DFT results

[r2SCAN on r2SCAN+rVV10 geometries] amorphous Ta3N5, one He atom, at one cell's bottleneck, in a ring of 5 Ta and 5 N atoms, centred 1.91 Å from the nearest atom of the undisturbed glass, closest contact He to Ta 2.10 Å (remark: not checked against measurements; a learned potential made the glass; bonds of the glass change): activation energy for permeation, from the gas phase to the top of the easiest path through the glass = 1.64 eV, energy barrier for diffusion along the easiest path through the glass (highest point minus lowest-energy site) = 1.58 eV
[rev-vdW-DF2] clean (-111) surface of HfO2 in the monoclinic phase, band of the torsion of CH3 bonded to N (the 3rd highest in wavenumber of 3 such; one mode per cell) at the reacting site after the step SiMe2(NMe2)2 → SiMe2(NMe2)* + NMe2*, 1.3 nm² supercell (remark: such values missed their lab check in r2SCAN+rVV10; the product may have lower forms; less sure, as it couples to atoms that were held): harmonic frequency ω = 292 1/cm
[harmonic transition-state theory on optB88-vdW//rev-vdW-DF2] SiH2I2(ads) → SiH2I(ads) + I(ads) on tetragonal MoSi2(112) (Si termination, I precoverage 5.6 nm⁻²), 1.24 nm² surface supercell (remark: the same calculation in rev-vdW-DF2 missed its lab check on clean surfaces' barriers; the barrier may be far too high, as the path may not begin at the reactant's lowest pose; the surface itself rearranges; the layer rearranges into a higher form than its reference, and a lower one may exist; the search may have missed a lower arrangement of the layer): log10 of the reactive sticking probability at 300 °C, assuming no blocking by the layer = -11.5
[r2SCAN] θ-tantalum(III) nitride in No. 187, Sn–vacancy pair moving on the Ta sublattice, path: the lowest for long-range travel (remark: not checked against measurements): diffusion energy barrier = 4.20 eV
[HSE06] 3C-SiC in F-43m, Na on Si's site (remark: a further charge may be stable): max. stable charge state q = 1 e
[LAK on r2SCAN geometries] amorphous indium zinc oxide with an atomic In:Zn ratio of 2:1, O atom (bonded to 2 In and 1 Zn; to 3 In and 1 Zn without the defect; 1.58 Å from the defect) at interstitial H (charge +1; as a hydroxyl; nearest metals In at 2.5 Å, In at 2.6 Å, Zn at 2.7 Å, In at 2.8 Å and Zn at 2.9 Å) (remark: such values missed their lab check; a learned potential made the glass): ¹⁷O quadrupole coupling constant (C_Q) = -3.03 MHz
[r2SCAN + T-matrix and Boltzmann transport] bixbyite indium sesquioxide, B(In) center, 1×10²⁰ cm⁻³ of B_In defects with charge +2, C2 host site, relaxed off-site configuration, phonon scattering by free carriers ignored (remark: this method missed its lab check on dopants that give free carriers; the defect's scattering is probably a little low): κ_L reduction at 300 K = 28 %, added lattice thermal resistivity Δ(1/κ_L) at 300 K = 29 m K/kW
[RPBE ΔSCF on r2SCAN+rVV10 geometries] bare Ru(0001) surface, C atom (bonded to 2 H, O and C; one of 4 alike) of intact adsorbed Hf(OEt)4, adsorbed at a surface density of 0.63 × 10¹⁴ per cm² (remark: not checked against measurements): core-level C 1s binding-energy shift (relative to C bonded to 2 H, O and C in gaseous Hf(OEt)4, after adding the adsorbate-free surface's work function) = -1.08 eV
[r2SCAN+rVV10] InN(0001) surface with spectator H adatoms away from the reaction site, reaction GeH4(g) + NH2* → NH(GeH3)* + H2(g) (exchange with a surface group; the two bonds swap partners) at a surface In atom, H-covered to 0.75 monolayer, next to an H-covered In, 1.30 nm² periodic surface cell (remark: not checked against measurements; the surface rearranged as it relaxed): adsorption energy prior to reaction, negative for binding = -0.53 eV, E(separated products) − E(separated reactants) = 0.31 eV, ΔE_rxn from the separated reactants to the adsorbed products, prior to desorption = 0.31 eV, energy needed to release the adsorbed product into the gas phase = 0.00 eV
[HSE06 at r2SCAN's lattice] cubic zinc monoselenide, N(Se)–v(Se), charge -1, Cs symmetry, local vibrational mode: the highest of 4, mainly a stretch of Zn-N (remark: the structure may be metastable in r2SCAN): harmonic wavenumber for a supercell of 64 lattice sites with single-k-point sampling = 602 1/cm
[r2SCAN] GaAs in F-43m, B on Ga's site at the Ga core of the Lomer edge dislocation, Burgers vector 1/2⟨110⟩, line along ⟨110⟩, glide plane (001), core structure: 5/7 ring, one defect per 16.0 Å of line (remark: the crystal between the cell's cores is strongly sheared): d_NN(B) at the dislocation core, q = 0 = 2.07 Å, Löwdin charge on B at the dislocation core in charge state 0 = -0.43 e, distance from the dislocation core center to the most stable site, q = 0 = 4.4 Å, excess Voronoi volume of its most stable site in the clean dislocation core, for charge state 0 = -10.6 %
[PW6B95-D3(BJ)//ωB97X-D3(BJ)] bimolecular gas-phase exchange Ti(CH3)Cl3 + BCl3 → TiCl4 + BCl2CH3 (remark: not checked against measurements): enthalpy of reaction at 298 K = -95.7 kJ mol⁻¹